First-principles data

titanium(III) nitride [Fm-3m], brittle cleavage along a (100) sheet of Si solutes occupying N lattice sites, Si sheet, 2.79 per nm² or 1 per 4 primitive cells of the plane, charge-balanced cell, separation between atomic planes 2.12 Å apart, outermost atoms Ti and N on either side
functional: r2SCAN+rVV10 on r2SCAN geometries
remark: not checked against measurements
change in relaxed ideal work of fracture per Si atom (energy at the new surface minus that in the bulk, negative if embrittling): -4.38 eV
relative change in relaxed W_sep vs. the pure crystal: -54.8 %
relaxed cleavage energy (sum over both faces): 1.616 J m-2